At the PBE0-D3(BJ) level, gaseous Cu(acac)(C2H4) (acac: acetylacetonato) shows a Cu-L bond length (L bound through O) of 1.917 Å, a Cu-L bond length (L bound through C) of 1.963 Å, an IAO partial charge of the central Cu atom of 0.94 e and a net Bader charge on the Cu center of 0.78 e.